compound	system	theory	remark	Et − Ev (+1/0), Ge [eV]	Et − Ev (0/-1), Ge [eV]
interstitial H near the interface of GeO2 on Ge(001)	3.7 Å into the amorphous GeO2 from interface 1, bonded to 1 O at charge +1, bonded to 1 O at charge -1	TASK	one site in one model; the H stays a proton, with its electrons on the stack's own atoms; the same calculation in HSE06 missed its lab check	0.33	0.64